formula, space group, system, theory, remark, formation energy [eV]
Ge4N4OS, Cm, "neutral Ge interstitial, 30-atom cell, from the pure elements", DFT (LDA), -, 2.61
rhombohedral CdFeO2, R-3m, "neutral missing Cd atom (v_Cd), 28-atom supercell, referenced to the pure elements", DFT-PBEsol, doubtful: it includes the strain energy of another functional's geometry, -0.33
trigonal WMoSeTe3, P3m1, "neutral missing Te atom (v_Te) (site 2 of 3), 24-atom supercell, referenced to the pure elements", PET-MAD-S 1.6 (machine-learned potential), doubtful: it includes the strain energy of another functional's geometry, 2.32
monoclinic In7P5As2, Cm, "neutral P-on-As antisite (P_As), 28-atom supercell, referenced to the pure elements", DFT-PBEsol, -, -0.03
rhombohedral BiFeO3, R3c, "neutral Bi vacancy, 30-atom cell, from the pure elements", DFT-PBE, -, 3.59
RuCuAl4, R-3m, "neutral Cu vacancy, 24-atom cell, from the pure elements", DFT-r2SCAN, doubtful: it includes the strain energy of another functional's geometry, 1.27
hexagonal BaAgBi, P63/mmc, "neutral missing Ag atom (v_Ag), 24-atom supercell, referenced to the pure elements", WC, doubtful: it includes the strain energy of another functional's geometry, 0.45
tetragonal InAlSb2, P-4m2, "neutral missing Sb atom (v_Sb), 32-atom supercell, referenced to the pure elements", SCAN, doubtful: it includes the strain energy of another functional's geometry, 2.95
C15 ScAl2, -, "neutral Al-on-Sc antisite (Al_Sc), supercell of 24 atoms, under scandium-rich conditions", DFT-PBE, -, 2.47
Ga5AlAsSb5, Pmm2, "neutral Ga-on-Sb antisite (site 5 of 5), 24-atom cell, from the pure elements", DFT-r2SCAN, doubtful: it includes the strain energy of another functional's geometry, 1.24
trigonal HfZr2CN2, P3m1, "neutral missing Zr atom (v_Zr) (next to 6 N), 24-atom supercell, referenced to the pure elements", PET-MAD-S 1.6 (machine-learned potential), -, 3.31
rhombohedral MnO, R-3m, "neutral missing Mn atom (v_Mn), supercell of 28 atoms, under manganese-rich conditions", DFT-PBE, -, 0.11
monoclinic Mg2CdZnO4, Pm, "neutral missing O atom (v_O) (next to 1 Cd, 1 Mg and 2 Zn), 32-atom supercell, referenced to the pure elements", MACE-MPA-0 (machine-learned potential), -, 3.87
trigonal TaSiC2, P3m1, "neutral missing Si atom (v_Si), 36-atom supercell, referenced to the pure elements", PET-MAD-S 1.6 (machine-learned potential), -, 2.55
orthorhombic IrPtGeSi, Pmc21, "neutral N interstitial (N_i), 32-atom supercell, referenced to the pure elements", optB88-vdW, doubtful: it includes the strain energy of another functional's geometry, 2.70
monoclinic Ta4As3P, C2, "neutral missing Ta atom (v_Ta) (site 1 of 3), 32-atom supercell, referenced to the pure elements", PET-MAD-S 1.6 (machine-learned potential), -, 2.04
rhombohedral Zr3NbC4, R-3m, "neutral missing C atom (v_C) (next to 3 Nb and 3 Zr), 32-atom supercell, referenced to the pure elements", PET-OMAD-S (machine-learned potential), -, 1.16
trigonal Hg6SSe2Te3, P3m1, "neutral missing Se atom (v_Se) (site 2 of 2), 36-atom supercell, referenced to the pure elements", rVV10, doubtful: it includes the strain energy of another functional's geometry, 0.76
trigonal Zr2S3Se, P3m1, "neutral Zr interstitial (Zr_i), 24-atom supercell, referenced to the pure elements", DFT (LDA), doubtful: it includes the strain energy of another functional's geometry, -4.87
alpha-Sn, Fd-3m, "neutral F interstitial (F_i), 32-atom supercell, referenced to the pure elements", DFT-PBE, doubtful, -2.52
trigonal HfZrTiN3, P3m1, "neutral Ti-on-Zr antisite (Ti_Zr), +1.5% biaxial (0001) strain, 24-atom supercell, elemental reference states", PET-OMAD-S (machine-learned potential), -, 0.34
monoclinic Ta2W2GeSi7, Cm, "neutral missing Si atom (v_Si) (site 3 of 7), 36-atom supercell, referenced to the pure elements", DFT-r2SCAN, -, 2.58
trigonal ZrTa2C3, P-3m1, "neutral missing Ta atom (v_Ta), 24-atom supercell, referenced to the pure elements", DFT (LDA), doubtful: it includes the strain energy of another functional's geometry, 6.54
rhombohedral HfTiBN, R3m, "neutral missing Ti atom (v_Ti), 28-atom supercell, referenced to the pure elements", PET-OMat-S (machine-learned potential), -, 4.42